CCSD(T)//ωB97X-D3(BJ) run on the gas-phase dissociative ionization e⁻ + ZrCl3(NMe2) → ZrCl2(NMe2) + Cl⁺ + 2 e⁻ (remark: not checked against measurements) finished: 0 K thermochemical limit for the reaction = 17.90 eV
DD-PBE0 on HSE06 geometries run on monoclinic HfO2, calcium–tin complex (CaHf–SnHf), charge -1, spin 1/2, about C1 symmetry, nucleus: Ca with 7 O at 2.19 to 2.44 Å, part of the defect, 2.44 Å from the atom with the most spin (remark: this charge is never the stable one; the isotropic part lacks core polarization) finished: ⁴³Ca Fermi contact coupling = -6.10 MHz, anisotropic ⁴³Ca hyperfine constant b (A∥ = a + 2b) = -1.51 MHz
HSE06 run on monoclinic ZrO2, molybdenum incorporated on the zirconium sublattice (MoZr), charge +1, spin 1/2, about C1 symmetry, nucleus: Zr with 7 O at 2.03 to 2.28 Å, 3.32 Å from the atom with the most spin (remark: hardly checked against measurements for such a metal; the isotropic part is numerically unsure by about 3 MHz; the isotropic part lacks core polarization) finished: isotropic component of the ⁹¹Zr hyperfine tensor = -5.30 MHz
HSE06 on r2SCAN geometries run on amorphous 1:1:4 indium-gallium-zinc oxide, O atom (bonded to 1 In and 3 Zn; 3.52 Å from the defect) at an O vacancy holding two H (charge +2; as one H on metal and a hydroxyl; the missing O was bonded to 2 In and 2 Zn; nearest metals In at 1.9 Å, Zn at 2.1 Å, Zn at 2.2 Å, Ga at 3.1 Å and In at 3.2 Å) (remark: such values missed their lab check; a learned potential made the glass) finished: ¹⁷O quadrupole coupling constant (C_Q) = 2.55 MHz
r2SCAN run on HfZrO4 (Pc), C on O's site next to Mg on Hf's site, an ordered alloy, in its lowest form at each charge (remark: not checked against measurements) finished: defect relaxation volume in charge state -2 at E_F = E_VBM = 7.4 Å³, charge-state -2 relaxation volume, Fermi level pinned to the conduction band edge = 3.2 Å³, strain derivative of the defect formation energy, dE_f/dε, for biaxial tension in the (001) plane, q = -2, E_F at the VBM = -56 meV/%, slope of defect formation energy vs. tensile strain, uniaxial stress along [100], charge -2, Fermi level at the valence band edge = 115 meV/%
PBEsol run on GaSb (F-43m), in tension along [110], other stresses relaxed finished: true axial stress σ_t under 1% tensile strain = 0.79 GPa, true axial stress σ_t under 2.5% tensile strain = 1.91 GPa, true axial stress σ_t under 5% tensile strain = 3.52 GPa, true axial stress σ_t under 7.5% tensile strain = 4.92 GPa, true axial stress σ_t under 10% tensile strain = 6.08 GPa, true axial stress σ_t under 12.5% tensile strain = 7.02 GPa
r2SCAN on HSE06 geometries run on tetragonal SrTiO3 (I4/mcm), fluorine–magnesium complex (FO–MgTi), charge 0, spin 1/2, on the O site with 4 Sr and 2 Ti at a mean 2.49 Å, about C1 symmetry, nucleus: Mg with 5 O at 1.99 to 2.04 Å and 1 F at 2.02 Å, part of the defect, 2.04 Å from the atom with the most spin (remark: this charge is never the stable one; some of the distortion may be the host's own) finished: ²⁵Mg nuclear quadrupole coupling constant = 4.28 MHz, spin density integrated over the atom's Voronoi cell = -0.004 electrons
r2SCAN+rVV10 run on α-cristobalite SiO2(101) at 4.9 NH2/nm², etch step (*O)3SiF + H2O(g) → (*O)2SiF(OH) + *OH (H2O breaking the Si-O back bond), computational cell spanning 1.63 nm² in the surface plane (remark: the surface is metastable, as it has a lower form) finished: Si-O distance at the transition state (a bond that the reaction forms) = 1.77 Å, O-H distance at the transition state (a bond that the reaction forms) = 1.28 Å, oxygen–hydrogen separation in the transition state for the bond that breaks = 1.15 Å, silicon–oxygen separation in the transition state for the bond that breaks = 2.02 Å, lower-bound value of the transition structure's imaginary frequency = 778 1/cm
optB88-vdW//rev-vdW-DF2 run on Al(C2H5)Cl2 adsorbed on Al/Cu-terminated θ-CuAl2(101) (remark: the same calculation in rev-vdW-DF2 missed its lab check on binding energies) finished: harmonic free energy of adsorption at 10 Pa and 200 °C = -0.22 eV, harmonic free energy of adsorption at 10 Pa and 300 °C = 0.04 eV, harmonic free energy of adsorption at 10 Pa and 400 °C = 0.31 eV
G0W0@ωB97X-D3(BJ)//ωB97X-D3(BJ) run on gaseous ZnEtBr, name: bromo(ethyl)zinc (remark: not checked against measurements) finished: binding energy of occupied level 2 counted down from the HOMO, degenerate levels counted once = 10.5 eV, binding energy of occupied level 3 counted down from the HOMO, degenerate levels counted once = 12.3 eV, binding energy of occupied level 4 counted down from the HOMO, degenerate levels counted once = 12.8 eV, binding energy of occupied level 5 counted down from the HOMO, degenerate levels counted once = 13.2 eV, binding energy of occupied level 6 counted down from the HOMO, degenerate levels counted once = 14.8 eV, binding energy of occupied level 7 counted down from the HOMO, degenerate levels counted once = 15.4 eV
PBEsol run on isolated Ru(ads) at step B (triangular microfacet) of Pd(111) (remark: the adatom is metastable, as it's lower once it enters or rearranges the surface) finished: distance to the closest Pd atom at the foot of the step = 2.50 Å, adatom Bader charge at the step's foot = 0.34 e, magnitude of the Hirshfeld spin moment at the step's foot = 2.33 μ_B
ωB97M-V/C-PCM//B3LYP-D4 run on aqueous cleavage of the Si-O bond of Si(OH)-O at a corner of the cube Si8O12, whose other corners bear H (a cluster model of SiO2) by HF with H3O⁺, 3 additional explicit water molecules, 1 M preassociated etchant, associative pathway (remark: this method missed its lab check; in ωB97M-V/SMD it lies below a neighboring minimum, so is no barrier from that side) finished: Gibbs free energy of TS2 (Si–O bond cleavage with H transfer) relative to the separated reactants at 25 °C = 71.8 kJ mol⁻¹